Q: What does DFT-PBEsol give for the band of the O-H stretch of OH bonded to Si (3 modes per cell) on TMS-functionalized SiO2(101) (α-cristobalite, 2.4 OTMS and 2.4 OH per nm²) (A_cell = 1.6 nm²) (remark: not checked against measurements; one of several forms of this termination; rough, from few k-points)?
A: The in-plane infrared intensity Ix + Iy per cell is 640 km/mol.

Q: What does DFT-PBEsol give for the band of the Ge-H stretch of GeH bonded to three Si (one mode per cell) at the reacting site after the step Cl* + H* → HCl(g) (with one atom from each of two neighbouring top atoms that aren't dimerised (SiH-Cl and GeH-H); each site atom also has an outer H) on Si (001) (2×1 phase, H-capped elsewhere) (A_cell = 2.4 nm²) (remark: not checked against measurements; the product may have lower forms; rough, from few k-points)?
A: The in-plane infrared intensity Ix + Iy per cell is 40 km/mol.